First-principles data

Calculations on the transition state of the gas-phase oxidative addition Ir(hfac)(CO) + N2H4 → Ir(hfac)(NH2)2(CO) (singlet path; hfac: hexafluoroacetylacetonate) with ωB97X-D3(BJ) (remark: spin-contaminated) yield a N-N distance (breaking bond) of 1.93 Å, a N-N Mayer bond order (breaking bond) of 0.57, a Ir-N distance (shorter forming bond) of 1.98 Å, a Ir-N Mayer bond order (shorter forming bond) of 0.87, a Ir-N distance (longer forming bond) of 2.37 Å and a Ir-N Mayer bond order (longer forming bond) of 0.42.